When a VRh₃ (110) (Pm3̄m) contact to La₂Si₂O₇ (011) (P2₁/c) is calculated with r²SCAN+rVV10 with HSE06 band edges (remark: this method failed a lab check: a barrier's change between two metals on one substrate), the electron barrier is 3.11 eV and the hole barrier is 3.83 eV.